Simulation summary

epsilon-GaTe (space group P-6m2), sheet, 1 layer; vdW-DF2; ionization potential: 5.5 eV [experimental value: GaTe (C2/m): ionisation energy = 4.95 eV]
mercury(II) sulfate (space group Pmn2<sub>1</sub>), (100) slab, 13.1-Å-thick slab; DFT-LDA; electron affinity: 6.3 eV
CdI2-type magnesium diiodide, freestanding sheet, layer count 1; PBE+D3(BJ); electron affinity: 2.7 eV
LuSi2NbO8 (space group I-4m2); hybrid DFT (HSE06); calculated band gap: 4.2 eV